DFT results

EuAu (Cmcm), +0.8% biaxial strain in the (001) plane / PBEsol / net magnetization 3.56 μ_B/atom
Mn3Fe2Pd (P3m1), on the lattice of Mn3Fe2Ni / HSE06 / net magnetization 3.16 μ_B/atom
HfVSnS6 (P3m1), spins alternating (10-10) planes / HSE06+D3(BJ) / net magnetization 0.00 μ_B/atom
orthorhombic VTi2HfO8 (C222) / PBEsol / net magnetization 0.08 μ_B/atom